Computed values

Task: estimate the LDA result for triclinic Cs2Sb2TeSe3 (P1, triclinic).
Answer: theoretical smallest direct gap 1.546 eV

Q: What does r2SCAN give for monoclinic Ba2Y2O5 (C2/m, monoclinic)?
A: The theoretical smallest direct gap is 3.502 eV.

Q: What does B3LYP give for monoclinic CoTeI (P21/m, monoclinic)?
A: The theoretical smallest direct gap is 1.903 eV.

Q: What does HISS give for trigonal GeC (P3m1, trigonal)?
A: The theoretical smallest direct gap is 4.914 eV.